clean TiN(100) surface, ordered monolayer of the phosphonic acid C10H6F17O3P (R-PO(OH)2 → RPO3H* + ½ H2, R = 1H,1H,2H,2H-perfluorodecyl); optB88-vdW on rev-vdW-DF2 geometries (remark: not checked against measurements; a small difference, which magnifies errors); ΔE per added molecule (2.80 → 3.20 molecules/nm², ΔE < 0 favorable) -6.7 eV; ΔE per added molecule (3.20 → 3.74 molecules/nm², ΔE < 0 favorable) -3.7 eV
amorphous In-Ga-Zn oxide (In:Ga:Zn = 1:1:4), O atom (bonded to 1 In and 3 Zn; 3.40 Å from the defect) at an O vacancy (charge 0; the missing O was bonded to 1 In, 1 Ga and 1 Zn; nearest metals Ga at 1.4 Å, In at 1.8 Å, Zn at 2.5 Å, In at 3.5 Å and In at 3.5 Å); HSE06 on r2SCAN geometries (remark: such values missed their lab check; a learned potential made the glass); ¹⁷O quadrupole coupling constant (C_Q) 3.16 MHz
the reaction Co(tmeda)* → Co(CH3N(CH3)CH2CHN(CH3)CH3)* + H* on Co(0001), tmeda: tetramethylethylenediamine; rev-vdW-DF2 (remark: this method missed its lab check; the barrier may be too low, as DFT didn't follow the whole path); activation barrier relative to the adsorbed reactant 1.45 eV
diamond cubic Si [Fd-3m], B on Si's site next to interstitial C, charge +1, C3v symmetry, local vibrational mode: the 2nd highest of 2; PBEsol at r2SCAN's lattice (remark: the structure may be metastable in r2SCAN); harmonic mode frequency ω (64-site supercell, Brillouin zone sampled at one point) 601 cm-1
addition reaction MoOCl3 + HCl → Mo(OH)Cl4 in the gas phase; CCSD(T)//ωB97X-D3(BJ) (remark: not checked against measurements; its basis overbinds saddles with such heavy atoms, so the barrier is probably too low); Δ‡H at 298 K (doublet PES, referenced to separated reactants) 60.6 kJ/mol
CO2* → CO* + O* on Ru/Si-terminated RuSi(110) with the CsCl structure; rev-vdW-DF2 (remark: not checked against measurements); ΔE_rxn (species adsorbed separately) -1.07 eV
gaseous AlMe2(CH2SiMe3), name: dimethyl(trimethylsilylmethyl)aluminium; B2GP-PLYP-D3(BJ)//ωB97X-D3(BJ); vertical ionization energy 9.01 eV; adiabatic IP 8.20 eV
silicon at the coincidence-lattice interface between Mo(110) and bcc Ta(110), substituting on the most open Mo site, one solute atom per 0.63 nm², matched at 9:8 surface cells, rotated by 19.5°, Ta strained by 1.1% and 1.1%; r²SCAN (remark: not checked against measurements; an idealized interface, with no sites tried inside the Ta; an atom of the conductor has entered the other material); ΔE_seg (bulk Mo substitutional reference, negative = exothermic segregation) -0.97 eV
amorphous-phase InGaZnO4, Ga atom (bonded to 5 O and 1 H; to 5 O without the defect; 1.84 Å from the defect) at an O vacancy holding two H (charge 0; as two H on metals; the missing O was bonded to 1 In, 1 Ga and 1 Zn; nearest metals Ga at 1.8 Å, Zn at 2.2 Å, In at 2.3 Å, Zn at 2.8 Å and Ga at 3.6 Å); r²SCAN (remark: such values missed their lab check; a learned potential made the glass; includes a lasting rearrangement of the glass); C_Q(⁷¹Ga) -11.0 MHz; electric field gradient asymmetry parameter 0.54
Ti substituting for Si at the coherent interface of C54 TiSi2(001) with O-terminated α-quartz SiO2(0001), one antisite atom per 0.59 nm², matched at 1:1 surface cells, rotated by 0.1°, SiO2 strained by -2.9% and -3.4%, with a the shortest axis and c the longest; GGA-PBEsol (remark: not checked against measurements; an idealized interface, with no sites tried inside the SiO2; the antisite atom relaxes over 1 Å off that site); segregation energy at the most stable site, relative to a substitutional site in bulk TiSi2 (negative = favorable segregation) -2.46 eV
gas-phase reaction Ge(NEtMe)4 → GeH(NEtMe)3 + MeN=CHMe; r2SCAN-D4//PBE0-D3(BJ) (remark: not checked against measurements); ΔH‡ (298 K), one step 265.8 kJ/mol
Pt(111)/w-AlN(0001)/Pt(111) capacitor in short circuit, 12 cation planes thick, fcc Pt strained to fit the film, abrupt single-domain model; PBEsol with a finer k-mesh on r2SCAN+rVV10 geometries (remark: the same calculation in HSE06 missed its lab check; an electrode reconstructed); Φn (P pointing away from the interface) 2.97 eV; electron barrier height for polarization directed toward the interface 2.93 eV; hole barrier Φh at the interface with negative bound polarization charge 1.25 eV; hole Schottky barrier height with polarization pointing toward the interface 1.29 eV
H⁺-consuming reaction of aqueous [CrO3(OH)]⁻ with Cl⁻ yielding [CrO3Cl]⁻ + H2O; DLPNO-CCSD(T)/CBS//B3LYP-D4 plus ωB97M-V/SMD solvation with no outer waters and a literature proton hydration energy (remark: not checked against measurements, and ωB97M-V/SMD's mean absolute error on binding constants is 8.1 log units; a large T1 diagnostic); logarithmic equilibrium constant log K at 25 °C 12.3
W-doped SnO2 (P42/mnm, 4.17% of Sn sites substituted, 1.1×10²¹ cm⁻³), periodic array of neutral dopants, at the undoped r2SCAN lattice, no spin-orbit coupling; LAK on r2SCAN geometries (remark: not checked against measurements; dopant states pin the Fermi level, so the carrier count is an estimate); total spin moment per impurity 1.3 μ_B; magnetic moment of the tungsten atom 1.03 μ_B; magnetic moment on the ligands of W -0.04 μ_B
AlCp adsorbed on Al-terminated Al3Ta(110); optB88-vdW//rev-vdW-DF2 (remark: the same calculation in rev-vdW-DF2 missed its lab check on binding energies); harmonic Gibbs free energy of adsorption at 10 Pa and 200 °C -0.14 eV; harmonic Gibbs free energy of adsorption at 10 Pa and 300 °C 0.11 eV; harmonic Gibbs free energy of adsorption at 10 Pa and 400 °C 0.35 eV
dissociative ionization of gas-phase C2F5CN by electron impact to give CF2CF2CN⁺ + F + 2e⁻, parent molecule: pentafluoropropionitrile; PBE0-D3(BJ)//ωB97X-D3(BJ); thermochemical onset at 0 K 14.60 eV
wurtzite GaN [P63mc], Ge on Ga's site next to a vacancy of Ga, charge -2, atom: N with 1 Ge at 1.79 Å and 2 Ga at 1.88 Å, 1.8 Å from the defect; r²SCAN; net Bader charge on N in the ground state -1.58 e; shift in the QTAIM atomic charge of N from its value in the defect-free crystal 0.03 e
elementary step HCOOH* → COOH* + H* on Mo(110) precovered with 2.3 cyclopentadienyl groups per nm², 1.75 nm² cell; harmonic transition-state theory on RPBE//rev-vdW-DF2 (remark: any barrier to entering the layer is left out); base-10 logarithm of the reaction probability per incident gas molecule at 300 °C, if not blocked by the layer -2.2
Br substituting for one W atom at a depth of 3.1 Å in Si-terminated tetragonal WSi2(112), Br shifts off the site during geometry optimization; rev-vdW-DF2 (remark: this method missed its lab check on pure metals; metastable, as a structure with a displaced host atom lies over 1 eV lower); substitution energy of Br for W (Br referenced to gas-phase HBr minus ½ H2, W to solid W) 5.36 eV
gaseous SnOI2, name: diiodooxotin; r2SCAN-D4//ωB97X-D3(BJ) (remark: not checked against measurements); vertical ionization energy 9.37 eV; adiabatic IP 9.01 eV; EA_adiab 3.08 eV
gaseous Si(CH2tBu)Cl3, name: trichloro(neopentyl)silane; ωB97M-V without VV10//ωB97X-D3(BJ); μ 2.32 D
aqueous Ge-O scission with the HF/H3O⁺ pair as the etchant (Ge(OH)3-OGe(OH)3 cluster for GeO2), 3 further explicit waters, etchant at 1 mol/L, its parts already together, associative path; PBE0-D3(BJ)/SMD//B3LYP-D4 (remark: this method missed its lab check); ΔGRC relative to isolated reactants (T = 25 °C) 15.5 kJ/mol; Gibbs energy of activation Δ‡G for TS1 measured from the isolated reactants (formation of the Ge-F bond, 25 °C) 32.6 kJ/mol; ΔG(INT1, adduct) at 25 °C relative to separated reactants 18.3 kJ/mol; ΔG of the second intermediate vs. separated reactants (adduct, 25 °C) 11.3 kJ/mol; Gibbs free energy change from the isolated reactants to transition state 3 (germanium–oxygen bond scission) at 25 °C 23.8 kJ/mol; product-complex free energy at 25 °C, referenced to the free reactants 15.9 kJ/mol
the second intermediate in the aqueous oxidation of the Ga-As bond of Ga(OH)2(H2O)-AsH2 (a cluster model of GaAs) by H2O2, 4 further explicit waters, etchant at 1 mol/L, multistep oxidation; at this point: with the bond whole and no new group other than water on the metal after the oxidant has split; ωB97M-V/SMD//B3LYP-D4; bond order (Wiberg) of the Ga–As linkage to the departing fragment 0.62; intrinsic atomic orbital (IAO) charge on the Ga center 1.19 e; IAO charge on the leaving As 0.83 e
rutile-phase TiO2 with 1 substitutional Ge on the Ti sublattice per 8-formula-unit supercell, (110) film clamped to the lattice of IrO2, space group Cm; r2SCAN+rVV10 (remark: not checked against measurements; for one orientation of the dopants); strain energy E_strain relative to the zero-stress cell 163.9 meV per formula unit; average in-plane normal stress (positive in tension) 10.0 GPa; in-plane misfit strain from the basal lattice constant (tensile positive) -1.98 %; c-parameter misfit strain imposed on the film plane (+ tensile, − compressive) 7.33 %